First-principles data

tetragonal Hg₂Zn₅S₇ (I4̄m2) by HSE12s+SOC => effective mass of electrons 0.21 mₑ
orthorhombic YAl₂GaN₄ (Cmmm) by DFT-r2SCAN => effective mass of electrons 0.31 mₑ
rhombohedral Sc₂SeTe₂ (R3m), (0001)-plane biaxial strain: +2.4% by rev-vdW-DF2 => effective mass of electrons 0.58 mₑ
Ba2PbS3 (P-3m1) by PBEsol+D3(BJ) => effective mass of electrons 0.35 mₑ
rhombohedral C₄Cl₃CoO₄Si (R3) by HSE06+D3 (remark: doubtful) => effective mass of electrons 7.69 mₑ
orthorhombic SrLuCuS₂Se (Cmcm) by WC => effective mass of electrons 0.62 mₑ
tetragonal SiH₈ (I4̄m2), pressure: 2 GPa by rev-vdW-DF2 (remark: doubtful) => effective mass of electrons 0.67 mₑ
monoclinic In₂Al₃N₅ (C2/m), (001)-plane biaxial strain: +1% by DFT-r2SCAN => effective mass of electrons 0.24 mₑ